Calculated properties

Compound & Symmetry & Case & Theory & Remark & Result \\
\hline
La3SbO3 & No. 12 & free holes & HSE06 + spin-orbit coupling & - & peak relaxation-time-normalized power factor at room temperature 22 ×10¹⁰ W/(m K² s); peak relaxation-time-normalized power factor at 600 K 49 ×10¹⁰ W/(m K² s); peak relaxation-time-normalized power factor at 900 K 66 ×10¹⁰ W/(m K² s) \\
CaMg2F6 & No. 12 & free holes & HSE06 + spin-orbit coupling & The holes are so heavy that they may hop rather than move in bands, which the calculation assumes & peak relaxation-time-normalized power factor at room temperature 13 ×10¹⁰ W/(m K² s); peak relaxation-time-normalized power factor at 600 K 13 ×10¹⁰ W/(m K² s); peak relaxation-time-normalized power factor at 900 K 13 ×10¹⁰ W/(m K² s) \\
HfMnSi & Pnma & - & r²SCAN & - & Hf phonon band center 126 cm-1; Mn phonon band center 217 cm-1; Si phonon band center 336 cm-1 \\
In2Te3 & I41md & electrons & r²SCAN + spin-orbit coupling & - & peak relaxation-time-normalized power factor at room temperature 11 ×10¹⁰ W/(m K² s); peak relaxation-time-normalized power factor at 600 K 26 ×10¹⁰ W/(m K² s); peak relaxation-time-normalized power factor at 900 K 35 ×10¹⁰ W/(m K² s) \\
In2S5 & No. 9 & - & r²SCAN+rVV10 and r²SCAN & - & elastic stiffness C46 -1.3 GPa \\
NbNiGa & No. 216 & - & r²SCAN & - & electron–LO-phonon coupling constant αe 0.096; electron polaron binding energy 3.6 meV; polaron-renormalized electron effective mass 0.44 mₑ; αh 0.066; E_bind of the hole polaron 2.5 meV; m* (hole polaron) 0.22 mₑ \\
Sr2Bi2O5 & No. 62 & - & r²SCAN & - & Sr RMS displacement per axis at 0 K 0.041 Å; Bi RMS displacement per axis at 0 K 0.033 Å; O RMS displacement per axis at 0 K 0.064 Å \\
NdCrOSe2 & No. 12 & - & r²SCAN & - & atomic volume 18.6 Å³/atom \\